DFT results

r²SCAN gives a Zn atom (bonded to 4 O; 1.95 Å from the defect) at an O vacancy (charge +2; the missing O was bonded to 1 In and 4 Zn; nearest metals Zn at 2.0 Å, Zn at 2.1 Å, Zn at 2.3 Å, In at 2.4 Å and Zn at 3.0 Å) in amorphous indium-zinc oxide (1:3 In:Zn) (remark: not checked against measurements; a learned potential made the glass; includes a lasting rearrangement of the glass; without the cell's charged background, about 0.2 eV higher per unit of positive charge; with the core hole its sign may differ) an initial-state Zn 1s core-level binding energy shift relative to the Zn average in the defect-free film of 0.26 eV and an initial-state ΔBE(Zn 1s) vs. the same atom without the defect of -0.05 eV.
r2SCAN + one-dimensional multiphonon theory with HSE06 coupling gives an aluminum dopant on a gallium site next to the zinc vacancy (AlGa–VZn) in InGaZnO4 in #10 (ordered cation arrangement, net magnetization 1 μB (q = +1), 0 μB (q = 0)) (remark: one charge is never the lowest (negative U); the spin is unsure; from an extrapolated curve; other routes probably dominate; such values missed their lab check badly, and real capture can be far faster) a direct multiphonon electron capture cross-section at 300 K, charge state +1 of 4.4e-15 cm².
r²SCAN predicts that a Ga atom (bonded to 4 O; 3.53 Å from the defect) at interstitial H (charge +1; as a hydroxyl; nearest metals In at 2.7 Å, In at 2.8 Å, Zn at 2.8 Å, Zn at 2.8 Å and Ga at 3.1 Å) in amorphous multicomponent oxide with In, Ga and Zn cations in a mole ratio of 2:1:3 (remark: such values missed their lab check; a learned potential made the glass; includes a lasting rearrangement of the glass) has a ⁷¹Ga quadrupole coupling constant (C_Q) of 15.8 MHz and an asymmetry ηQ of the quadrupole coupling tensor of 0.40.
r2SCAN ΔSCF on r2SCAN+rVV10 geometries gives a C atom (bonded to 3 H and B; C-B 1.62 Å) of intact adsorbed BMe3 on clean α-Al2O3(0001) surface (at a coverage of 0.73/nm²) (remark: not checked against measurements) a core-level C 1s binding-energy shift (relative to C bonded to 3 H and B in gaseous BMe3) of -1.39 eV, an initial-state part of the C 1s shift (relative to C bonded to 3 H and B in gaseous BMe3) of -0.17 eV and a final-state (screening) part of the C 1s shift (relative to C bonded to 3 H and B in gaseous BMe3) of -1.22 eV.
HSE06 predicts that a manganese dopant on a hafnium site (MnHf) in HfSiO4 in #141 (charge state -2, S = 5/2, approximately D2d symmetry) has a total net spin on hafnium atoms of 0.01 electrons, a total net spin on manganese atoms of 4.69 electrons, a total net spin on oxygen atoms of 0.28 electrons and a total net spin on silicon atoms of 0.02 electrons.
transition-state theory with Eckart tunneling on ωB97M-V//ωB97X-D3(BJ) gives the gas-phase protolysis RuF5 + HCl → RuClF4 + HF (remark: this method missed its lab check on rates; in ωB97M-V at 300 °C it's limited by collisions, so only an upper bound; overstated, as the saddle lies below the reactants) a log10 of the high-pressure-limit rate constant (cm³ molecule⁻¹ s⁻¹) at 100 °C of -9.4, a log10 of the high-pressure-limit rate constant (cm³ molecule⁻¹ s⁻¹) at 200 °C of -9.4, a log10 of the high-pressure-limit rate constant (cm³ molecule⁻¹ s⁻¹) at 300 °C of -9.4 and a log10 of the high-pressure-limit rate constant (cm³ molecule⁻¹ s⁻¹) at 400 °C of -9.7.
LC-ωPBE-D3(BJ)/SMD//B3LYP-D4 predicts that wet-etch acid hydrolysis of the Si-C bond of SiF3-C2H5 by H3O⁺ in water (cluster model of a low-κ film as made or after plasma) (extra explicit waters: 3, etchant: 1 M, mechanism: associative) (remark: this method missed its lab check; in ωB97M-V/SMD it lies below a neighboring minimum, so is no barrier from that side; probably too high, as the hydronium must stay beside the bond) has a Gibbs free energy of the first transition state (Si-O bond formation) relative to the separated reactants at 25 °C of 70.8 kJ mol⁻¹.
r²SCAN gives an O atom (bonded to 3 In; 3.52 Å from the defect) at an O vacancy (charge +2; the missing O was bonded to 2 In and 1 Zn; nearest metals Zn at 2.3 Å, In at 2.3 Å, In at 2.5 Å, Zn at 3.0 Å and Zn at 3.1 Å) in amorphous indium-zinc oxide (5:1 In:Zn) (remark: such values missed their lab check; a learned potential made the glass) an electric quadrupole coupling constant C_Q of the O-17 nucleus of 4.97 MHz and an asymmetry ηQ of the quadrupole coupling tensor of 0.60.
LAK ΔSCF on r2SCAN geometries gives an O atom (bonded to 1 Si at 1.64 Å and 2 Hf at 2.08 to 2.20 Å; bonded to the added Si; 4.3 Å into the amorphous HfO2 from the electrode's outer plane) at Si on Hf's site (3.0 Å into the amorphous HfO2 from the electrode's outer plane) in a stack of amorphous HfO2 between TaN(001) electrodes with 4.8 more O per nm² (remark: atoms' shifts narrowly missed their lab check; one small model of the interface; the stack has a lower, rebuilt form; includes a wider rearrangement of the stack) a change in the same atom's O 1s binding energy on introducing the defect of 1.10 eV.
r²SCAN predicts that a metal with a share of the trapped electrons at an O vacancy holding one H (charge -1; with two electrons trapped on metals) in amorphous In-Zn oxide (In:Zn = 1:1) (remark: such values missed their lab check; a learned potential made the glass; most sites may ionize in a larger cell; most sites are probably less stable than at charge +1) has an average magnitude of C_Q(⁶⁷Zn) over 7 such Zn sites of 20.4 MHz, a smallest absolute ⁶⁷Zn NQCC (C_Q) of 7 sites with Zn in that position of 8.6 MHz, a ⁶⁷Zn C_Q magnitude (max of 7 Zn sites) of 42.0 MHz and a variability (1 SD) in the magnitude of the ⁶⁷Zn QCC (C_Q) across 7 Zn-occupied sites of 10.6 MHz.
RPBE//rev-vdW-DF2 predicts that SiH3 on the Ni-precovered (7.8 atoms nm⁻²), Ni/Si-terminated NiSi(111) surface (A = 1.16 nm²) (remark: the same calculation in rev-vdW-DF2 missed its lab check on clean surfaces; an adsorbed state may be short-lived) has a formation energy with SiH4(g) and H2(g) as reference states of -1.12 eV and a ΔE_ads relative to the clean surface (positive = weaker adsorption) of -0.59 eV.
HSE06 ΔSCF on HSE06+D3(BJ) geometries predicts that a Se atom (bonded to 3 W at 2.52 to 2.53 Å; 3.0 Å from the defect's centre; 1.5 Å into the monolayer WSe2 from the interface) at an O dangling bond (backed by one Hf) (charge -1; 1.0 Å into the amorphous HfO2 from the interface) in a stack of amorphous HfO2 on monolayer WSe2 (remark: atoms' shifts narrowly missed their lab check; one small model of the interface) has a change in the same atom's Se 3d binding energy on introducing the defect of -0.17 eV.
HSE06 gives a tungsten dopant on a hafnium site next to an interstitial hydrogen atom (W(Hf)–H(i)) in monoclinic HfO2 in #14 (charge +1, spin 1, about C1 symmetry, nucleus: Hf with 7 O at 2.03 to 2.27 Å, 3.45 Å from the atom with the most spin) (remark: hardly checked against measurements for such a metal; the isotropic part lacks core polarization) an isotropic component of the ¹⁷⁷Hf hyperfine tensor of 5.62 MHz and a ¹⁷⁷Hf anisotropic hyperfine parameter b (A∥ = a + 2b) of 0.26 MHz.
r²SCAN gives O_i near the SiO2/4H-SiC(1-100) interface (0.1 Å into the amorphous SiO2 from interface 2, bonded to 1 C + 2 Si at charge +2, bonded to 2 Si at charge -2, Fermi level at the VBM of 4H-SiC, against O2 molecules) (remark: one site in one model; its rebonding leaves an atom further out short of a bond; its depth differs with its charge; not checked against measurements) a defect formation energy in charge state -1 of 1.38 eV and a defect formation energy in charge state -2 of 3.06 eV.
DD-RSH-CAM predicts that B on La's site in rhombohedral LaAlO3 in R-3c (remark: a lower state may be missing) has a luminescence band width at 300 K for capture of an electron by the defect with charge +1 of 0.77 eV.
rev-vdW-DF2 gives the reaction Mo(N(CH3)2)4(g) → Mo(s) + 8/3 CH3NCH2(g) + 2/3 N2(g) + 8/3 CH4(g) (remark: this method missed its lab check, putting depositions too far uphill) a ΔEel for the reaction of 0.21 eV, a Gibbs free energy of reaction at 200 °C and 1 bar partial pressure of each gas of -3.73 eV, a Gibbs free energy of reaction at 300 °C and 1 bar partial pressure of each gas of -4.47 eV and a Gibbs free energy of reaction at 400 °C and 1 bar partial pressure of each gas of -5.20 eV.
DD-r2SCAN predicts that sulfur at a substitutional site next to selenium at a substitutional site (SSi–SeSi) in Si (energetically preferred configuration in each charge state) has a lowest diagonal component of the elastic dipole tensor in its principal axes, for charge state +1 and a Fermi level at the valence band edge (positive if it swells the crystal) of -0.8 eV, a middle of the three eigenvalues of the elastic dipole P, charge state q = +1, Fermi level pinned at the VBM, P > 0 for expansion of -0.8 eV and a P1 in the +1 charge state for EF = Ev (elastic dipole principal values ordered P1 ≥ P2 ≥ P3, positive for dilatation of the crystal) of 10.9 eV.
harmonic transition-state theory on RPBE//rev-vdW-DF2 predicts that the WSi2(112) surface reaction CH3C(CH3)CH3* → CH3C(CH2)CH3* + H* (tetragonal structure, Si-terminated slab, 14.5 at./nm² of preadsorbed Si) (A = 1.24 nm²) (remark: the surface itself rearranges; an adsorbed state may be short-lived; the layer rearranges into a lower form than its reference; the search may have missed a lower arrangement of the layer) has a log10 of the reverse rate constant in s⁻¹ at 300 °C, per site at unit coverages of -3.9.
rev-vdW-DF2 with HSE06 band edges gives an interstitial palladium atom (Pd(i)) in ordered Mg0.5Zn0.5O in #26 (ordered alloy, chemical potentials referenced to the elemental phases) (remark: a lower state may be missing; not checked against measurements) an E_form (EF at midgap) of 4.16 eV and a defect charge state q (EF at midgap) of 0.00 e.
HSE06 ΔSCF predicts that an O atom (bonded to 1 Zr at 1.93 Å and 1 Hf at 1.94 Å with an angle of 126°; 2.5 Å from the defect's centre; 0.5 Å into the orthorhombic Hf0.5Zr0.5O2 from the interface) at an O vacancy (charge 0; 3.0 Å into the orthorhombic Hf0.5Zr0.5O2 from the interface) in a stack of Hf0.5Zr0.5O2 (orthorhombic, (100) orientation) on SiO2 (amorphous) (remark: atoms' shifts narrowly missed their lab check; one small model of the interface; the alloy is an ordered stand-in) has a change in the same atom's O 1s binding energy on introducing the defect of -0.08 eV.
r2SCAN+rVV10 with PBEsol's Born charges and ε∞ gives an anatase TiO2 supercell of 16 formula units with 1 Pb and 2 Ta substituting for Ti (space group P1, lowest-energy configuration sampled, fully relaxed at zero pressure, a ≤ b in the parent anatase frame, single domain, strain held fixed, 0 K) (remark: this method missed its lab check; the cell is polar, so this may be a frozen ferroelectric's response) a relative permittivity εr in the b direction from the D–E chord between ±1 MV/cm of 46.4, an induced polarization along b at 1 MV/cm (stiffer sense) of 3.98 μC/cm², a stored energy density at 1 MV/cm along the b axis for the stiffer field polarity of 1.97 J/cm³, a ΔPb from 0 to 1 MV/cm (E ∥ b, softer sense) of 4.06 μC/cm² and an energy-storage density W at E = 1 MV/cm (E ∥ b, softer polarity) of 2.02 J/cm³.
RPBE on r2SCAN geometries gives vacancy-assisted iron migration in HfC in #225 (on the Hf sublattice, in a pair with one Hf vacancy) (remark: not checked against measurements) a binding energy of the solute–vacancy pair (positive values mean binding) of 1.26 eV.
optB88-vdW//rev-vdW-DF2 gives the CHCCHCHCHCCH + O → CHCCHCHCHCC + OH reaction with all species adsorbed on Rh(100) (remark: the same calculation in rev-vdW-DF2 missed its lab check) an activation energy relative to the separately adsorbed reactants of 1.37 eV.
optB86b-vdW predicts that a bilayer of GaSe-type Ga2SSe (S-Ga-Ga-Se from the bottom) on GaSe in AbbA BaaB stacking (atomic planes listed from the bottom, A/B/C for anions, layers strained to share one in-plane unit cell) (remark: not checked against measurements) has a potential step (top vacuum minus bottom vacuum) of 236.7 mV, an in-plane rigid-layer mode frequency of 13.3 cm-1 and an interlayer breathing mode of rigid layers of 26.9 cm-1.
r2SCAN+rVV10 gives the band of the bend of OH bonded to Si (mixed with the Si-O stretch of OH bonded to Si; motion of the slab's own bonds; the 5th highest in wavenumber of 6 such; one mode per cell) at the reacting site before the step Si-O-H* + HfCl4 → Si-O-HfCl3* + HCl (earlier: SiCl4 binds at O-H and loses Cl as HCl, then H2O replaces the grafted group's Cl with OH, releasing HCl (three times)) on α-cristobalite SiO2(101) with 4.9 single silanols per nm² (1.6 nm² cell) a contrib. of named motion to band of 50 %.
rev-vdW-DF2 with HSE06 band edges predicts that an interstitial gold atom (Au(i)) in rhombohedral Bi2Se3 in #166 (μi = μi(pure element) for every species) (remark: a lower state may be missing; not checked against measurements) has an E_form (EF at midgap) of 0.82 eV and a defect charge state q (EF at midgap) of 1 e.
r2SCAN molecular dynamics predicts that a primary Si recoil in Si2N2O (sinoite structure, c < b < a, PKA bonded to 3 N and 1 O, 200-atom cell, 0 K, recoil along [0.4 -1 0.14], 32° from the nearest bond direction, impact parameter 0.5 Å to the Si atom 3.0 Å ahead) (remark: this method missed its lab check in oxides; from the kinematics of one head-on collision with a free atom) has a threshold Xe ion energy for any lasting displacement damage of 92.7 eV and an E_min of electrons to transfer Ed (any surviving defect) of 471 keV.
r2SCAN-D4//ωB97X-D3(BJ) predicts that the gas-phase dissociative ionization e⁻ + Si(NMe2)3(OiPr) → Si(NMe2)2(OiPr) + NMe2⁺ (rearranged) + 2 e⁻ (remark: not checked against measurements) has a thermochemical threshold Eth(0 K) of 9.87 eV.
DD-RSH-CAM predicts that a chlorine dopant on an arsenic site (ClAs) in ordered Ga0.875Al0.125As in #216 (site 16e of an ordered alloy, 4 Ga neighbours, ⟨d⟩ = 2.46 Å) has a nearest-neighbour Cl–Ga distance, charge state +2 of 2.64 Å, a magnitude of the Cl displacement from its lattice site for defect charge +2 of 0.05 Å, a nearest-neighbour Cl–Ga distance, charge state 0 of 2.40 Å and a magnitude of the Cl displacement from its lattice site for defect charge 0 of 0.97 Å.
r²SCAN gives Y solute atom at the Σ3 (111) symmetric tilt grain boundary about [1-10] in fcc Cu (ground-state solute position, one solute per 0.66 nm² of boundary) a smallest Y-Cu spacing around the Y solute of 2.66 Å, a Bader charge on the Y solute atom of 1.52 e and an yttrium solute atomic volume from Voronoi analysis of 13.6 Å3.
PBEsol ΔSCF on r2SCAN+rVV10 geometries predicts that a Cl atom (in AlCl2; bonded to Al; accepting an H bond from N; one of 2 alike) of the adsorbed product of the step N-H* + AlCl3 → N-AlCl2* + HCl on TiN(111) with NH adsorbed at 100% of the lattice positions that the next N atoms would occupy (at a coverage of 1.08/nm²) (remark: not checked against measurements; an idealized termination; the product may have lower forms) has a Cl 2p3/2 binding energy shift relative to Cl bonded to Al in gas-phase AlCl3 (work function of the adsorbate-free surface added) of -4.74 eV.
HSE06 on r2SCAN geometries gives an O atom (bonded to 3 Ga; 3.03 Å from the defect) at an O vacancy (charge 0; the missing O was bonded to 2 Ga and 1 Zn; nearest metals Zn at 1.5 Å, Ga at 1.9 Å, Ga at 2.4 Å, Zn at 3.2 Å and Zn at 3.4 Å) in amorphous Ga-Zn oxide (Ga:Zn = 1:2) (remark: such values missed their lab check; a learned potential made the glass) an electric quadrupole coupling constant C_Q of the O-17 nucleus of 5.24 MHz.